Computed values

Compound, Case, Method, Remark, Bond dissociation energy at 0 K [eV]
dissociation of CrCl4 into CrCl3 and Cl in the gas phase, -, r2SCAN-D4//ωB97X-D3(BJ), not checked against measurements, 2.98
gas-phase dissociation ZnEt(NMe2) → Zn(NMe2) + C2H5, -, PBE0-D3(BJ)//ωB97X-D3(BJ), not checked against measurements, 2.85
gas-phase dissociation nBu → nPr + CH2, parent molecule: butyl radical, CCSD(T)//ωB97X-D3(BJ), not checked against measurements, 4.16
gas-phase dissociation Mg(OH)(OtBu) → Mg(OtBu) + OH, -, PBE0-D3(BJ)//ωB97X-D3(BJ), not checked against measurements, 4.37
the gas-phase dissociation NiPr → CH3CHN + CH3, parent molecule: isopropylnitrene, CCSD(T)//ωB97X-D3(BJ), not checked against measurements, 0.82
reaction Ni(C2H4)(g) → Ni(g) + C2H4(g), -, B2GP-PLYP-D3(BJ)//ωB97X-D3(BJ), not checked against measurements, 1.98
gas-phase dissociation W(CO)4(SMe2) → W(CO)4 + Me2S, -, r2SCAN-D4//ωB97X-D3(BJ), not checked against measurements, 1.76
gas-phase dissociation CH2NHMe → MeN=CH2 + H, parent molecule: methylaminomethyl radical, CCSD(T)//ωB97X-D3(BJ), not checked against measurements, 1.43
dissociation of CdI2 into CdI and I in the gas phase, -, PBE0-D3(BJ)//ωB97X-D3(BJ), not checked against measurements, 2.87
dissociation of GaH2 into GaH and H in the gas phase, -, B2GP-PLYP-D3(BJ)//ωB97X-D3(BJ), not checked against measurements, 1.63
the gas-phase dissociation Ta(NtBu)(OH) → Ta(NtBu) + OH, -, PBE0-D3(BJ)//ωB97X-D3(BJ), not checked against measurements, 5.10
gas-phase dissociation SiMe3(SMe) → SiMe2(SMe) + CH3, -, B2GP-PLYP-D3(BJ)//ωB97X-D3(BJ), not checked against measurements, 3.76
dissociation of AlOF into AlO and F in the gas phase, -, PBE0-D3(BJ)//ωB97X-D3(BJ), not checked against measurements, 5.67
gas-phase dissociation n-C3F7OCH3 → n-C3F7 + OCH3, parent molecule: heptafluoropropyl methyl ether, PBE0-D3(BJ)//ωB97X-D3(BJ), not checked against measurements, 3.98
gas-phase dissociation In(NEtMe)3 → In(NEtMe)2 + NEtMe, -, B2GP-PLYP-D3(BJ)//ωB97X-D3(BJ), not checked against measurements, 2.35
dissociation of SiH2I2 into SiHI2 and H in the gas phase, -, B2GP-PLYP-D3(BJ)//ωB97X-D3(BJ), not checked against measurements, 3.57
dissociation of MoCl4(NH2) into MoCl3(NH2) and Cl in the gas phase, -, CCSD(T)//ωB97X-D3(BJ), not checked against measurements; some of this molecule's thresholds have a large triples correction, 2.51
gas-phase dissociation BMe2(NMe2) → BMe(NMe2) + CH3, -, B2GP-PLYP-D3(BJ)//ωB97X-D3(BJ), not checked against measurements, 4.24
dissociation of gaseous ZrO into Zr and O atoms, -, CCSD(T)//ωB97X-D3(BJ), not checked against measurements; some of this molecule's thresholds have a large triples correction; a ground state's spin is unsure; an atom's spin-orbit lowering may be too small, 7.83
dissociation of ZrCl4(AsH3) into ZrCl3(AsH3) and Cl in the gas phase, -, r2SCAN-D4//ωB97X-D3(BJ), not checked against measurements, 4.77
the gas-phase dissociation Ru(CO)3(NCMe) → Ru(CO)3 + MeCN, NCMe: acetonitrile, r2SCAN-D4//ωB97X-D3(BJ), not checked against measurements, 1.53
gas-phase dissociation Si(OH)3(OEt) → Si(OH)2(OEt) + OH, -, ωB97M-V//ωB97X-D3(BJ), not checked against measurements, 5.92
gas-phase dissociation Pt(CO)2(NCMe) → Pt(CO)2 + MeCN, NCMe: acetonitrile, B2GP-PLYP-D3(BJ)//ωB97X-D3(BJ), not checked against measurements, 0.46
the gas-phase dissociation ScMe2(OH) → ScMe2 + OH, -, CCSD(T)//ωB97X-D3(BJ), not checked against measurements, 5.74